With PET-OMAD-S (machine-learned potential), we obtain for ZrMoC2 in P4/mmm (+0.75% (001) biaxial strain) an E(ε) − E(0) of 2.353 meV/atom and an average in-plane stress (tensile positive) of 4.377 GPa.
With r²SCAN, we obtain for C40 CrSi2 in P6222 (at 1.5 GPa) an a of 4.356 Å, a lattice constant c of 6.303 Å, a calculated density of 5.202 g/cc, a mean distance to the closest neighbouring atom of 2.448 Å, a min. Si–1NN distance of 2.447 Å and a longest Si bond length in the first coordination shell of 2.519 Å. When CrSi2 (hexagonal CrSi2 type, P6222) at ambient pressure is measured, a = 4.428, c = 6.369 Å (300 K). When CrSi2 (hexagonal, P6222) at ambient pressure is measured, the density is 5 g/cm³ (theoretical density).
Calculations on TiTaNbO6 in C2/m with SevenNet-0 (machine-learned potential) (remark: without LO-TO splitting) yield a highest-frequency Γ mode without LO–TO splitting of 727 1/cm.
Calculations on CaPdBr6 in R-3 with PW91 yield a mean atomic volume of 29.9 Å³/atom.